Relaxed structures from a DFT study of these cases:
- N on O's site with added F near the interface of amorphous Al2O3 on amorphous InGaZnO4
- N on O's site near the interface of amorphous Al2O3 on amorphous InGaZnO4

They can include metastable forms and reference structures, such as a clean host or a free molecule. Learned potentials proposed many of the starting structures, and made any amorphous part.

A periodic cell (Al52FGa20In20NO157Zn20, charge +4), relaxed in r2SCAN:
271
Lattice="11 0 0 0 11 0 0 0 25.6374" pbc="T T T"
Ga 8.24 3.626 0.237
O 0.29 9.807 0.197
O 7.523 9.456 0.279
In 2.484 3.843 0.429
Zn 6.926 0.272 0.713
Zn 3.503 0.581 0.681
O 5.668 7.138 0.656
Ga 5.741 5.246 0.943
In 10.846 6.043 0.933
In 3.554 7.406 1.049
In 9.393 9.011 0.997
O 5.859 3.213 1.149
O 8.896 5.187 1.073
O 1.38 7.58 1.127
O 3.84 5.223 1.411
Zn 10.82 2.748 1.452
O 0.332 0.871 1.645
O 8.918 2.525 1.642
O 2.987 2.184 1.712
Zn 1.518 9.527 1.737
O 3.376 9.92 1.726
O 0.785 4.354 1.964
O 9.708 7.401 2.438
O 6.254 0.565 2.554
O 8.893 10.32 2.632
Ga 6.099 2.384 2.719
O 6.326 5.456 2.781
Zn 8.386 5.774 2.872
Ga 10.463 0.119 3.049
O 4.154 7.59 3.062
Zn 4.388 4.74 3.27
Ga 2.973 2.077 3.516
Zn 9.037 2.702 3.546
O 0.525 9.567 3.455
In 4.22 9.785 3.611
Ga 0.669 4.671 3.755
O 4.676 2.839 3.903
Ga 10.735 7.853 3.9
O 0.981 6.449 4.011
O 7.224 2.9 4.11
O 9.846 4.43 4.137
In 5.996 7.122 4.113
O 6.092 9.206 4.232
In 7.447 10.755 4.185
Zn 2.788 6.994 4.307
O 10.195 1.303 4.429
O 1.724 3.253 4.367
O 2.977 0.49 4.484
O 7.969 6.552 4.807
O 3.619 5.355 4.898
Zn 1.562 10.096 5.045
O 2.954 8.775 5.11
Zn 0.453 2.243 5.526
Ga 5.993 2.596 5.562
O 10.494 8.033 5.68
O 6.56 0.87 5.818
O 8.614 10.118 5.825
In 8.756 4.763 5.886
O 5.405 7.051 6.118
In 2.804 4.127 6.327
In 8.489 8.063 6.426
O 4.374 2.623 6.579
O 0.721 10.662 6.63
Zn 3.21 0.913 6.695
O 6.962 3.91 6.682
O 9.646 2.736 6.807
Zn 0.349 6.652 6.781
In 9.78 0.456 6.929
O 1.74 2.311 6.939
O 0.929 4.858 6.897
In 3.923 8.24 6.898
Zn 5.701 5.428 7.02
O 4.332 10.326 7.207
O 9.355 6.222 7.283
O 1.754 7.813 7.616
In 6.51 10.777 7.63
O 7.184 8.808 7.884
Ga 0.888 9.432 7.982
O 4.215 4.767 8.108
In 0.29 3.341 8.289
In 7.948 2.749 8.377
O 8.39 0.618 8.536
Ga 4.429 2.716 8.53
F 6.846 6.155 8.47
O 6.051 1.819 8.643
O 10.24 9.323 8.812
O 3.44 1.127 8.887
O 10.991 1.21 8.893
O 4.249 8.217 8.974
Zn 8.749 5.811 9.069
Ga 3.939 10.178 9.131
O 9.423 4.017 9.297
O 2.066 9.89 9.358
Zn 2.234 7.707 9.607
Zn 1.701 0.842 9.726
In 6.385 8.06 9.68
O 5.726 10.281 9.773
O 6.752 4.038 9.979
Ga 4.377 5.28 9.95
In 9.713 0.254 10.227
O 1.002 3.69 10.213
O 4.106 3.452 10.253
O 8.496 7.255 10.332
Ga 10.114 8.214 10.309
Zn 5.889 1.102 10.484
O 0.584 7.235 10.637
O 7.742 2.314 10.729
O 3.058 6.367 10.736
O 5.576 6.406 10.798
N 6.877 3.305 10.96
Ga 2.512 3.164 11.154
In 9.969 3.529 11.32
O 2.165 1.403 11.532
O 9.867 9.614 11.531
O 3.479 9.289 11.734
Ga 4.339 7.492 11.845
O 10.291 1.485 11.881
Zn 8.17 6.391 12.106
O 5.266 1.089 12.243
In 1.514 6.018 12.234
O 5.967 8.425 12.236
O 8.243 4.542 12.295
O 2.732 4.285 12.539
Zn 5.087 10.213 12.536
O 10.846 4.806 12.61
Ga 0.923 1.234 12.866
Ga 2.321 9.074 13.172
O 3.218 7.244 13.338
O 8.484 7.82 13.346
Ga 9.944 9.006 13.284
O 0.606 8.085 13.522
Ga 6.001 1.973 13.639
O 1.376 10.669 13.724
O 7.829 2.159 13.846
O 5.881 3.816 13.812
Zn 4.033 4.296 13.837
Ga 6.832 8.461 13.928
Al 7.805 4.042 13.969
O 6.382 10.232 14.149
O 0.765 2.507 14.178
Al 0.081 4.192 14.284
O 1.248 5.578 14.443
O 9.559 10.042 14.726
O 9.418 3.874 14.877
O 7.438 5.592 14.933
O 3.173 9.265 14.888
In 9.165 1.097 14.988
Al 0.726 7.168 15.091
O 5.677 7.598 15.197
O 5.311 1.473 15.336
O 4.072 5.716 15.296
Al 3.739 7.559 15.292
Al 1.942 10.402 15.497
O 3.045 3.413 15.614
Al 5.804 5.688 15.743
Al 6.167 10.962 15.73
O 10.155 7.247 15.821
Al 1.303 2.441 16.01
Al 2.361 5.112 15.955
Al 8.525 6.491 16.104
O 2.127 7.069 16.119
O 2.22 0.967 16.153
O 0.574 4.125 16.211
O 8.034 8.282 16.23
O 0.56 9.514 16.241
Al 9.739 9.015 16.3
O 7.791 0.262 16.354
Al 4.541 2.749 16.372
O 10.488 1.815 16.45
Al 9.762 3.54 16.704
O 5.707 4.093 16.668
O 5.484 9.781 16.793
Al 6.378 8.196 16.94
O 8.019 2.772 17.241
O 8.874 5.095 17.187
O 6.692 6.358 17.285
O 4.154 7.683 17.315
Al 7.215 4.301 17.591
O 2.74 10.155 17.598
O 2.518 5.154 17.741
Al 7.837 1.151 17.873
O 4.241 1.928 17.877
Al 4.197 9.335 17.884
O 1.511 2.497 17.984
Al 1.024 9.557 17.969
Al 2.608 1.016 18.081
Al 2.712 6.875 18.136
O 10.074 9.1 18.28
O 10.281 3.449 18.503
Al 1.141 4.262 18.518
O 1.345 7.958 18.56
O 6.408 0.519 18.672
Al 10.868 1.744 18.66
O 6.708 8.474 18.7
O 0.842 0.134 18.764
O 9.296 0.796 18.777
O 0.095 5.706 18.778
Al 9.428 5.019 19.149
Al 7.18 6.761 19.128
O 8.927 6.828 19.238
Al 10.687 7.384 19.184
O 7.401 4.737 19.295
Al 5.05 1.506 19.456
O 4.527 9.349 19.644
Al 9.444 10.235 19.58
O 3.308 0.855 19.838
O 3.409 6.724 19.822
Al 6.347 9.94 19.803
O 1.866 4.179 20.232
O 5.912 6.38 20.325
O 0.453 1.83 20.417
O 5.926 2.795 20.422
O 7.976 10.137 20.483
Al 0.967 0.117 20.673
Al 6.102 4.613 20.749
Al 4.783 7.733 20.682
O 2.085 9.715 20.83
O 5.529 0.348 20.898
O 9.707 4.705 20.878
Al 2.911 5.445 20.932
O 0.055 7.443 20.922
Al 3.75 10.472 20.943
O 10.454 10.238 20.985
Al 1.298 2.964 21.392
O 6.154 8.767 21.448
O 4.327 4.565 21.607
Al 0.004 5.746 21.736
Al 1.647 8.098 21.689
Al 6.539 1.659 21.78
O 3.578 8.132 21.986
O 1.772 6.212 22.052
Al 7.559 9.588 22.114
O 8.217 2.301 22.19
Al 8.837 4.136 22.327
O 7.156 4.823 22.252
O 0.962 0.376 22.509
O 2.652 2.413 22.475
O 0.369 3.905 22.527
Al 10.588 10.14 22.793
O 3.848 10.886 22.763
Al 4.091 3.357 22.89
O 9.033 9.024 22.943
O 7.002 0.089 23.027
O 5.551 2.356 23.118
O 9.759 5.877 23.054
O 0.746 8.757 23.219
Al 2.432 0.801 23.272
Al 6.562 5.732 23.65
Al 4.135 7.873 23.609
O 4.997 6.392 23.675
Al 9.244 7.407 23.69
Al 5.336 10.806 23.746
Al 8.62 1.587 23.784
O 9.954 0.433 24.147
O 9.281 3.459 24.165
Al 0.064 3.844 24.215
O 7.559 7.131 24.194
O 5.345 9.093 24.239
O 4.016 3.435 24.684
O 2.832 8.024 24.782
O 2.139 0.479 24.948
Al 1.036 8.316 24.943
Al 5.673 2.593 24.995
O 6.668 4.551 25.015
O 7.469 1.909 25.134
O 0.989 5.073 25.073
O 10.239 7.601 25.168
Al 6.53 8.193 25.194
O 5.182 0.766 25.273
O 0.562 2.496 25.257
Al 0.408 0.64 25.408

A periodic cell (Al52FGa20In20NO157Zn20, charge +6), relaxed in HSE06:
271
Lattice="11 0 0 0 11 0 0 0 25.6374" pbc="T T T"
Ga 8.215 3.604 0.207
O 0.217 9.78 0.157
O 7.46 9.411 0.261
In 2.457 3.838 0.369
Zn 3.451 0.56 0.607
O 5.607 7.133 0.639
Zn 6.896 0.242 0.667
Ga 5.706 5.247 0.906
In 10.817 6.012 0.88
In 9.341 8.969 0.909
O 8.884 5.164 1.035
In 3.495 7.369 1.014
O 5.84 3.204 1.148
O 1.326 7.561 1.106
Zn 10.815 2.716 1.387
O 3.807 5.21 1.37
O 0.32 0.838 1.609
O 2.903 2.163 1.619
O 8.915 2.521 1.615
Zn 1.449 9.535 1.677
O 3.304 9.918 1.678
O 0.761 4.328 1.922
O 9.661 7.399 2.411
O 6.183 0.534 2.539
O 8.842 10.362 2.45
Ga 5.989 2.347 2.711
O 6.308 5.491 2.754
Zn 8.342 5.805 2.793
Ga 10.4 0.1 2.975
O 4.096 7.585 3.03
Zn 4.374 4.696 3.197
Ga 2.904 2.06 3.405
O 0.474 9.569 3.419
Zn 9.001 2.729 3.494
In 4.113 9.749 3.525
Ga 0.654 4.64 3.698
O 4.558 2.82 3.818
Ga 10.754 7.826 3.821
O 0.99 6.411 3.945
In 7.394 10.611 3.989
O 7.167 2.857 4.067
O 9.841 4.421 4.102
In 5.935 7.111 4.086
O 5.948 9.208 4.244
O 1.714 3.239 4.34
Zn 2.771 6.963 4.288
O 2.918 0.49 4.439
O 10.184 1.286 4.39
O 7.937 6.536 4.814
O 3.726 5.371 4.865
O 2.882 8.799 5.084
Zn 1.429 10.072 5.062
O 8.741 9.912 5.369
Zn 0.565 2.15 5.523
O 10.58 7.969 5.617
Ga 6.315 2.572 5.674
In 8.895 4.842 5.864
O 7.115 0.93 5.993
O 5.401 7.088 6.104
In 2.964 4.069 6.207
In 8.567 8.021 6.28
In 9.488 0.498 6.433
Zn 3.441 0.955 6.383
O 4.666 2.574 6.575
O 0.517 10.764 6.596
O 9.856 2.733 6.728
O 7.18 3.937 6.718
O 1.147 4.893 6.842
Zn 0.465 6.671 6.767
In 3.965 8.374 6.784
O 1.996 2.271 6.887
Zn 5.798 5.443 6.922
O 4.456 10.473 7.162
O 9.479 6.23 7.29
O 1.748 7.956 7.606
O 7.341 8.924 7.692
In 6.642 10.895 7.767
Ga 0.899 9.59 7.965
In 0.54 3.374 8.15
O 4.373 4.719 8.074
In 8.257 2.752 8.345
F 6.954 6.181 8.337
O 8.656 0.65 8.442
Ga 4.701 2.812 8.534
O 6.374 1.996 8.814
O 4.293 8.292 8.82
O 10.379 9.374 8.969
Zn 8.895 5.793 9.093
Ga 4.037 10.225 9.061
O 3.86 1.233 9.232
O 2.171 10.096 9.234
O 0.188 1.56 9.293
O 9.671 3.981 9.262
In 6.422 8.088 9.32
Zn 2.214 7.627 9.493
O 5.847 10.275 9.698
Zn 1.964 0.961 9.816
Ga 4.488 5.387 9.874
O 1.52 3.81 9.989
In 9.931 0.127 10.162
O 8.483 7.298 10.24
O 4.515 3.578 10.333
O 7.269 4.488 10.282
Ga 10.132 8.165 10.385
Zn 5.646 1.183 10.492
O 3.154 6.405 10.63
O 0.616 7.17 10.605
O 5.664 6.626 10.657
In 10.738 3.133 10.988
Ga 2.879 3.24 11.153
N 7.694 4.01 11.323
O 8.063 2.849 11.401
O 2.285 1.579 11.637
O 9.791 9.544 11.567
Ga 4.301 7.532 11.848
O 3.574 9.331 11.807
O 10.458 1.271 11.905
Zn 7.438 6.944 11.924
In 1.488 5.968 12.186
O 5.419 0.989 12.306
O 7.798 4.779 12.342
O 10.801 4.563 12.394
O 2.834 4.377 12.517
O 5.931 8.162 12.6
Zn 5.154 10.123 12.71
Ga 1.053 1.188 12.951
O 3.036 7.205 13.195
Ga 2.321 9.012 13.219
Ga 9.851 8.957 13.315
O 8.411 7.776 13.415
O 0.525 8.113 13.53
Ga 5.988 1.885 13.757
O 5.835 3.727 13.797
O 1.489 10.638 13.774
O 7.791 2.165 14.046
Zn 3.997 4.295 13.951
O 0.741 2.494 14.19
Al 7.67 4 14.187
Al 10.989 4.13 14.154
O 1.073 5.546 14.319
Ga 6.872 8.428 14.268
O 6.343 10.199 14.308
O 9.494 10.002 14.765
O 9.362 4.002 14.854
O 7.299 5.569 15.024
Al 0.62 7.12 15.026
O 3.147 9.172 14.951
In 9.113 1.01 15.081
O 3.989 5.728 15.339
O 5.25 1.446 15.43
O 5.583 7.577 15.406
Al 3.654 7.538 15.51
O 2.999 3.418 15.628
Al 1.955 10.359 15.579
O 10.082 7.242 15.829
Al 5.695 5.725 15.894
Al 6.098 10.948 15.885
Al 1.243 2.44 16.021
Al 2.227 5.091 15.988
Al 8.486 6.452 16.103
O 1.985 6.981 16.084
O 2.168 0.968 16.17
O 0.54 4.138 16.2
O 7.94 8.254 16.194
Al 9.714 8.993 16.326
O 0.509 9.516 16.259
O 7.742 0.222 16.449
O 10.428 1.853 16.425
Al 4.465 2.748 16.436
Al 9.739 3.571 16.703
O 5.638 4.089 16.721
O 5.412 9.736 16.909
Al 6.345 8.176 17.056
O 7.967 2.781 17.236
O 8.822 5.096 17.212
O 6.626 6.337 17.398
O 3.977 7.651 17.397
Al 7.166 4.3 17.636
O 2.665 10.139 17.577
O 2.454 5.129 17.77
Al 7.785 1.18 17.926
O 4.158 1.925 17.923
O 1.445 2.488 17.994
Al 4.091 9.301 17.953
Al 0.943 9.543 17.985
Al 2.534 1.005 18.1
Al 2.602 6.819 18.254
O 9.996 9.095 18.272
O 10.235 3.448 18.504
Al 1.092 4.239 18.563
O 1.266 7.95 18.586
O 6.345 0.532 18.689
Al 10.819 1.747 18.69
O 0.787 0.127 18.762
O 9.254 0.81 18.795
O 0.057 5.689 18.813
O 6.689 8.45 18.775
Al 9.388 5.001 19.181
Al 7.145 6.728 19.204
Al 10.63 7.36 19.226
O 7.366 4.712 19.339
O 8.888 6.805 19.275
Al 4.976 1.483 19.486
Al 9.385 10.239 19.579
O 4.476 9.315 19.678
O 3.248 0.804 19.848
Al 6.291 9.934 19.839
O 3.351 6.693 19.886
O 1.835 4.157 20.257
O 0.415 1.812 20.422
O 5.859 2.775 20.434
O 5.86 6.351 20.37
O 7.924 10.156 20.493
Al 0.919 0.092 20.668
Al 4.747 7.711 20.723
Al 6.047 4.583 20.779
O 2.023 9.682 20.823
O 5.477 0.327 20.915
O 9.669 4.67 20.894
Al 2.867 5.413 20.992
O 0.01 7.406 20.951
O 10.407 10.207 20.967
Al 3.685 10.425 20.966
Al 1.264 2.933 21.402
O 6.119 8.76 21.462
O 4.287 4.535 21.643
Al 1.598 8.072 21.697
Al 6.5 1.642 21.769
Al 10.97 5.705 21.755
O 3.53 8.146 21.993
O 1.73 6.197 22.086
Al 7.526 9.579 22.118
O 8.165 2.284 22.174
Al 8.784 4.111 22.333
O 7.106 4.794 22.263
O 0.904 0.355 22.49
O 2.611 2.378 22.479
O 0.347 3.893 22.518
Al 10.54 10.112 22.774
O 3.797 10.865 22.762
Al 4.059 3.3 22.888
O 8.994 8.993 22.928
O 6.99 0.082 23.033
O 5.509 2.295 23.12
O 9.712 5.835 23.057
O 0.703 8.745 23.207
Al 2.374 0.765 23.252
Al 6.517 5.723 23.641
Al 4.09 7.893 23.61
O 4.973 6.426 23.674
Al 9.201 7.374 23.661
Al 5.301 10.822 23.72
Al 8.548 1.536 23.753
O 9.894 0.399 24.116
O 9.235 3.431 24.143
Al 0.012 3.81 24.191
O 7.522 7.113 24.18
O 5.297 9.11 24.225
O 3.998 3.417 24.67
O 2.783 8.01 24.776
O 2.073 0.422 24.913
Al 0.99 8.3 24.918
Al 5.645 2.577 24.994
O 6.629 4.54 25.007
O 0.953 5.026 25.049
O 7.434 1.893 25.128
O 10.205 7.564 25.134
O 0.516 2.453 25.202
Al 6.465 8.168 25.154
O 5.152 0.754 25.266
Al 0.349 0.61 25.358

A periodic cell (Al52FGa20In20NO157Zn20, charge +5, net moment 1 μB), relaxed in HSE06:
271
Lattice="11 0 0 0 11 0 0 0 25.6374" pbc="T T T"
Ga 8.197 3.608 0.24
O 0.213 9.776 0.151
O 7.462 9.422 0.254
In 2.45 3.845 0.376
Zn 3.445 0.559 0.613
O 5.603 7.138 0.63
Zn 6.905 0.253 0.698
Ga 5.711 5.255 0.919
In 10.801 6.014 0.899
In 9.336 8.966 0.926
In 3.493 7.382 1.02
O 8.861 5.17 1.061
O 1.321 7.563 1.094
O 5.863 3.206 1.158
Zn 10.806 2.708 1.401
O 3.805 5.218 1.36
O 0.298 0.827 1.607
O 2.869 2.158 1.609
O 8.905 2.526 1.64
Zn 1.437 9.535 1.686
O 3.298 9.914 1.681
O 0.743 4.327 1.927
O 9.656 7.399 2.42
O 8.828 10.35 2.466
O 6.205 0.555 2.563
Ga 5.982 2.364 2.745
O 6.299 5.5 2.762
Zn 8.353 5.779 2.863
Ga 10.383 0.101 2.989
O 4.094 7.59 3.035
Zn 4.358 4.714 3.198
Ga 2.877 2.065 3.401
O 0.463 9.571 3.423
Zn 8.984 2.738 3.527
In 4.099 9.751 3.541
Ga 0.633 4.646 3.707
O 4.518 2.84 3.787
Ga 10.742 7.826 3.838
O 0.983 6.419 3.909
In 7.398 10.62 4.036
O 7.147 2.889 4.109
O 9.811 4.457 4.113
In 5.941 7.116 4.108
O 5.945 9.214 4.243
O 1.68 3.234 4.335
Zn 2.756 6.978 4.295
O 2.91 0.491 4.431
O 10.161 1.296 4.382
O 3.678 5.371 4.85
O 7.926 6.531 4.856
O 2.866 8.807 5.091
Zn 1.401 10.071 5.083
O 8.76 9.936 5.415
Zn 0.538 2.175 5.548
O 10.584 7.965 5.631
Ga 6.357 2.588 5.748
O 7.108 0.919 6
In 8.943 4.8 5.955
O 5.342 7.071 6.101
In 2.949 4.083 6.212
In 8.568 8.03 6.318
Zn 3.437 0.962 6.378
In 9.461 0.562 6.487
O 4.665 2.586 6.562
O 0.503 10.784 6.609
O 9.894 2.753 6.696
O 7.194 3.942 6.799
Zn 0.452 6.68 6.826
In 3.934 8.369 6.807
O 2.011 2.285 6.892
O 1.132 4.897 6.852
Zn 5.799 5.447 6.944
O 4.433 10.471 7.167
O 9.468 6.264 7.33
O 1.74 7.976 7.627
O 7.322 8.952 7.716
In 6.628 10.916 7.799
Ga 0.88 9.612 7.983
O 4.356 4.723 8.084
In 0.54 3.361 8.178
F 6.931 6.277 8.302
O 8.62 0.716 8.492
Ga 4.637 2.808 8.528
In 8.165 2.821 8.615
O 6.286 1.955 8.803
O 4.281 8.299 8.844
O 10.347 9.389 8.965
Zn 8.818 5.791 9.133
Ga 4.016 10.234 9.066
O 3.801 1.223 9.219
O 9.743 4.048 9.198
O 0.184 1.515 9.258
O 2.152 10.067 9.279
In 6.421 8.118 9.372
Zn 2.243 7.703 9.543
O 5.815 10.281 9.731
Zn 1.928 0.953 9.854
Ga 4.498 5.367 9.9
O 1.445 3.784 10.053
O 7.254 4.46 10.107
In 9.917 0.149 10.182
O 4.455 3.554 10.329
O 8.467 7.332 10.254
Ga 10.126 8.177 10.38
Zn 5.577 1.21 10.504
O 0.634 7.221 10.633
O 3.16 6.411 10.661
O 5.67 6.602 10.67
In 10.579 3.199 11.03
O 8.257 2.786 11.124
Ga 2.825 3.232 11.171
N 7.557 3.884 11.224
O 9.805 9.555 11.576
O 2.354 1.537 11.666
O 3.588 9.306 11.815
O 10.502 1.286 11.912
Zn 7.477 6.803 11.934
Ga 4.329 7.51 11.871
O 7.886 4.714 12.238
In 1.507 5.982 12.191
O 5.415 0.982 12.316
O 10.839 4.614 12.433
O 2.837 4.383 12.527
O 5.974 8.152 12.569
Zn 5.194 10.109 12.679
Ga 1.079 1.198 12.945
Ga 2.345 9.023 13.225
O 3.095 7.21 13.265
Ga 9.871 8.935 13.307
O 8.445 7.735 13.407
O 0.559 8.102 13.537
Ga 6.013 1.902 13.736
O 5.849 3.737 13.787
O 1.492 10.64 13.78
Zn 4.011 4.281 13.941
O 7.827 2.175 13.959
Al 7.709 4.03 14.059
O 0.767 2.505 14.191
Al 0.019 4.144 14.168
Ga 6.9 8.406 14.231
O 6.38 10.18 14.284
O 1.126 5.544 14.358
O 9.377 4.011 14.834
O 9.507 9.99 14.753
In 9.122 1.011 15.029
O 7.32 5.568 14.98
Al 0.654 7.124 15.042
O 3.163 9.186 14.961
O 4.003 5.708 15.339
O 5.281 1.44 15.411
Al 3.674 7.525 15.448
O 5.6 7.563 15.369
O 3.011 3.403 15.63
Al 1.957 10.36 15.573
O 10.106 7.237 15.825
Al 5.716 5.703 15.858
Al 6.122 10.934 15.85
Al 1.248 2.434 16.016
Al 2.251 5.083 15.978
Al 8.51 6.438 16.06
O 2.017 6.991 16.105
O 2.174 0.963 16.176
O 0.546 4.129 16.215
O 7.953 8.234 16.184
Al 9.718 8.987 16.315
O 0.517 9.512 16.26
O 7.762 0.227 16.419
O 10.426 1.845 16.399
Al 4.485 2.733 16.42
Al 9.735 3.559 16.684
O 5.651 4.075 16.703
O 5.433 9.734 16.884
Al 6.34 8.154 17.028
O 7.977 2.776 17.229
O 8.827 5.093 17.192
O 6.625 6.319 17.376
O 4.016 7.649 17.374
Al 7.174 4.298 17.614
O 2.675 10.136 17.584
O 2.463 5.123 17.764
Al 7.799 1.172 17.903
O 4.173 1.915 17.912
Al 4.11 9.298 17.927
O 1.447 2.478 17.995
Al 0.955 9.539 17.984
Al 2.545 1.002 18.096
Al 2.619 6.825 18.211
O 10.003 9.085 18.271
O 10.234 3.439 18.494
Al 1.089 4.238 18.538
O 1.275 7.944 18.579
O 6.362 0.526 18.677
Al 10.824 1.743 18.691
O 0.79 0.12 18.765
O 9.261 0.801 18.786
O 0.053 5.684 18.798
O 6.689 8.439 18.752
Al 9.387 4.994 19.168
Al 7.145 6.718 19.181
Al 10.632 7.355 19.211
O 7.37 4.704 19.323
O 8.888 6.798 19.268
Al 4.992 1.477 19.476
Al 9.392 10.232 19.574
O 4.481 9.315 19.661
O 3.255 0.808 19.844
Al 6.297 9.923 19.82
O 3.354 6.693 19.862
O 1.824 4.157 20.246
O 0.414 1.809 20.425
O 5.869 2.767 20.435
O 5.862 6.343 20.353
O 7.928 10.144 20.483
Al 0.921 0.089 20.668
Al 4.746 7.705 20.704
Al 6.051 4.577 20.769
O 2.03 9.683 20.822
O 5.481 0.32 20.9
O 9.671 4.667 20.886
O 0.011 7.406 20.938
Al 2.867 5.412 20.968
O 10.408 10.206 20.967
Al 3.695 10.427 20.955
Al 1.26 2.939 21.399
O 6.12 8.75 21.445
O 4.283 4.529 21.628
Al 10.968 5.707 21.744
Al 1.599 8.07 21.689
Al 6.502 1.631 21.777
O 3.533 8.138 21.982
O 1.731 6.193 22.07
Al 7.518 9.577 22.11
O 8.168 2.287 22.182
Al 8.786 4.12 22.33
O 7.105 4.797 22.259
O 0.907 0.348 22.49
O 2.607 2.382 22.478
O 0.34 3.892 22.522
Al 10.538 10.111 22.776
O 3.801 10.869 22.757
Al 4.057 3.304 22.888
O 8.988 8.996 22.926
O 6.969 0.076 23.018
O 9.705 5.842 23.044
O 5.509 2.301 23.122
O 0.697 8.736 23.204
Al 2.375 0.766 23.25
Al 6.513 5.72 23.641
Al 4.089 7.883 23.602
O 4.966 6.413 23.658
Al 9.196 7.377 23.662
Al 5.298 10.818 23.729
Al 8.573 1.573 23.769
O 9.896 0.407 24.114
O 9.23 3.439 24.153
Al 0.009 3.811 24.198
O 7.515 7.114 24.177
O 5.294 9.103 24.22
O 3.992 3.413 24.673
O 2.783 8.007 24.769
O 2.071 0.423 24.911
Al 0.986 8.293 24.92
Al 5.644 2.579 25
O 6.621 4.542 25.009
O 7.437 1.894 25.133
O 0.941 5.031 25.056
O 10.194 7.561 25.137
O 0.505 2.451 25.208
Al 6.467 8.176 25.156
O 5.152 0.753 25.273
Al 0.347 0.608 25.363
